Ag$_3$O$_4$ (trisilver tetroxide), (010) surface slab, ~9 Å thick, outermost O replaced by S / r²SCAN / density of states N(E) averaged over approximately E$_F$ ± 0.2 eV: 0.342 states/eV per atom
Ti3GeO8 [P-4m2], Ta substituting for Ti (site 1 of 2), 1 in 12 / HSE (remark: doubtful: the k-mesh, or the interpolation on it, may be too coarse) / calculated maximum gap around the Fermi energy: 3.467 eV / total magnetization of the cell: 0.000 μ_B / highest spin magnetic moment among all atomic sites: 0.000 μ_B
In$_2$ZnLa$_3$ [P-3m1], (10-10) facet, 14.1 Å thin film / SCAN+rVV10 / vacuum work function: 3.2 eV
AgYCa$_2$Se$_4$ [P2/m] / r²SCAN / a-axis length: 7.151 Å / b: 4.163 Å / lattice constant c: 7.162 Å
TiCrAgS$_4$ [P2] / r²SCAN / highest spin magnetic moment among all atomic sites: 2.833 μ_B
Ga$_2$NiRhSr [I-4m2] / GGA-PBEsol / density of states N(E) averaged over approximately E$_F$ ± 0.4 eV: 0.451 states/eV per atom
GdKS$_2$ [R-3m] / PBEsol+U / highest spin magnetic moment among all atomic sites: 6.867 μ_B
Zr3GaO [Cmcm], (100) surface, 5.2 Å film / GGA-PBEsol / calculated energy band gap: 0.0 eV
Ga$_5$AgCa$_6$ [Cmmm], (010) facet, 7.7 Å thin film / r²SCAN / calculated energy band gap: 0.0 eV
YIn6 [P4/nbm] / TASK / density of states N(E) averaged over approximately E$_F$ ± 0.4 eV: 0.212 states/eV per atom
V$_3$Ta$_3$O$_{13}$ [Cm], sulfur incorporated on the oxygen sublattice (site 12 of 13), sublattice concentration 1/26 / HSE (remark: doubtful: the cells may differ in a second way, such as a distortion that only some of them made, so their differences needn't come from the stated change) / calculated maximum gap around the Fermi energy: 2.229 eV / calculated highest occupied to lowest unoccupied eigenvalue gap: 2.229 eV
Zr2TeSe [Amm2] / PET-OMat-S (machine-learned potential) / bulk modulus K: 96 GPa
tetragonal germanium disulphide [I-42d] / DFT-LDA (remark: doubtful: it relaxed to a cell whose proportions differ from the given one's by over 8%) / elastic stiffness constant C$_{44}$: 36.85 GPa / Poisson's ratio ν$_H$ in the Hill approximation: 0.227 / longitudinal wave velocity of the polycrystalline aggregate: 4.042 km s⁻¹ / speed of sound (shear waves, polycrystal): 2.402 km s⁻¹ / Debye temperature Θ$_D$ from the average sound velocity: 284.1 K; vs observed: GeS2 (amorphous): Debye temperature 170 K (low-temperature limit)
Sn3PtS8 [R-3m], sheet, 1 layer / HSE06+D3 / cleavage energy E$_{cl}$: 0.2 J/m²
Ag2Mn2TiSe6 [P-31m] / GGA-PBEsol / density of states N(E) averaged over approximately E$_F$ ± 0.4 eV: 0.585 states/eV per atom / spin polarization near E$_F$: 30.17 % / highest spin magnetic moment among all atomic sites: 3.504 μ_B
Ru6IrAg [P4/mmm] / v2-sregTM / density of states N(E) averaged over approximately E$_F$ ± 0.4 eV: 1.178 states/eV per atom
Ga$_2$SiO$_5$ [Cmcm], nickel incorporated on the gallium sublattice, Ni doping level: 12.5% / r2SCAN+rVV10 / total magnetization of the cell: 1 μ_B / highest spin magnetic moment among all atomic sites: 0.851 μ_B
Sn$_2$Cu$_3$Ni$_3$ [Pmmm], cobalt incorporated on the copper sublattice (next to 2 Cu, 6 Ni and 4 Sn), sublattice concentration 1/12 / GGA-PBEsol / a-axis length: 3.772 Å / b: 3.804 Å / lattice constant c: 7.228 Å / mean dopant–neighbour distance over the 12 closest atoms: 2.622 Å / ΔV$_{atom}$/V$_{atom}$: -0.452 %
Bi$_2$Ru [Pnnm] / GGA-PBEsol / bulk modulus K: 106 GPa
Cs$_2$Sb [Pnma], neutral antimony-site vacancy (11-fold site), Cs-rich case, periodic cell with 48 atoms / DFT-LDA (remark: doubtful: it includes the strain energy of another functional's geometry) / formation energy: 0.4 eV
AlCrZrC [P-6m2] / HSE (remark: doubtful: it includes the strain energy of another functional's geometry) / ΔH$_f$: -0.3 eV atom⁻¹
PdPt$_2$Ge$_4$ [R-3m] / GAM / density of states N(E) averaged over approximately E$_F$ ± 0.2 eV: 0.350 states/eV per atom
NbZr$_3$N$_4$ [R-3m] / optB88-vdW (remark: doubtful: it includes the strain energy of another functional's geometry) / ΔH$_f$: -1.8 eV atom⁻¹
CuNi$_2$Co [I-4m2], neutral nickel-site vacancy (site 1 of 2), 36-atom supercell / BEEF-vdW / density of states N(E) averaged over approximately E$_F$ ± 0.4 eV: 1.169 states/eV per atom / spin polarization near E$_F$: -68.45 % / total magnetization of the cell: 24.44 μ_B / highest spin magnetic moment among all atomic sites: 1.707 μ_B